DFT results

We ran ωB97M-V/C-PCM//B3LYP-D4 on the reaction Si(CH₃)₃(OSi(OH)₃) + HF → SiF(CH₃)₃ + Si(OH)₄ in aqueous solution (purely implicit solvation in pure water, undissociated molecules at 1 M) (remark: checked against only a few measurements) and found that its Gibbs free energy change for the reaction at 25 °C is -35.7 kJ mol⁻¹.
We ran DLPNO-CCSD(T)/CBS//B3LYP-D4 plus ωB97M-V/SMD solvation on the reaction of Si(OH)₃(OGe(OH)₃) with HF in water to yield SiF(OH)₃ and Ge(OH)₄ (purely implicit solvation in pure water, undissociated molecules at 1 M) (remark: checked against only a few measurements; the continuum hydrates HF too weakly) and found that its Gibbs free energy change for the reaction at 25 °C is -39.4 kJ mol⁻¹.
We ran ωB97M-V/SMD//B3LYP-D4 on the solution-phase reaction SiH₃F + H₂O₂ → H₂O + SiH₂F(OH) (solvent: water) (purely implicit solvation in pure water, undissociated molecules at 1 M) (remark: checked against only a few measurements) and found that its Gibbs free energy change for the reaction at 25 °C is -443.2 kJ mol⁻¹ and its electronic reaction energy is -460.8 kJ mol⁻¹.
When the aqueous reaction HOOCCOOH + Ga(OH)2(OGa(OH)2(H2O))(H2O) → Ga(OH)2(OC(O)(C(O)(OH)))(H2O) + Ga(OH)3(H2O) (undissociated molecules at 1 mol/L in pure water, no explicit solvent) is calculated with r²SCAN-D4/SMD//B3LYP-D4 (remark: checked against only a few measurements), the Gibbs free energy change for the reaction at 25 °C is 17.1 kJ mol⁻¹.
When the reaction Si(NH₂)₃(N(CH₃)(SiH₃)) + HF → SiH₃(NHCH₃) + SiF(NH₂)₃ in aqueous solution (purely implicit solvation in pure water, undissociated molecules at 1 M) is calculated with LC-ωPBE-D3(BJ)/SMD//B3LYP-D4 (remark: checked against only a few measurements; the continuum hydrates HF too weakly), the Gibbs free energy change for the reaction at 25 °C is -90.4 kJ mol⁻¹.
We ran DLPNO-CCSD(T)/CBS//B3LYP-D4 plus ωB97M-V/SMD solvation on the aqueous reaction H2O + SiF3(SiH2OH) → SiHF3 + SiH2(OH)2 (undissociated molecules at 1 mol/L in pure water, no explicit solvent) (remark: checked against only a few measurements) and found that its Gibbs free energy change for the reaction at 25 °C is -128.0 kJ mol⁻¹.
We ran r²SCAN-D4/SMD//B3LYP-D4 on the solution-phase reaction CH₃C(O)OOH + Si₂H₆ → CH₃COOH + SiH₃(OSiH₃) (solvent: water) (purely implicit solvation in pure water, undissociated molecules at 1 M) (remark: checked against only a few measurements) and found that its Gibbs free energy change for the reaction at 25 °C is -483.1 kJ mol⁻¹.
When the solution-phase reaction NH₃ + Si(OH)₃(OSiH₃) → Si(OH)₃(NH₂) + SiH₃(OH) (solvent: water) (purely implicit solvation in pure water, undissociated molecules at 1 M) is calculated with PBE0-D3(BJ)/SMD//B3LYP-D4 (remark: checked against only a few measurements), the Gibbs free energy change for the reaction at 25 °C is 47.3 kJ mol⁻¹.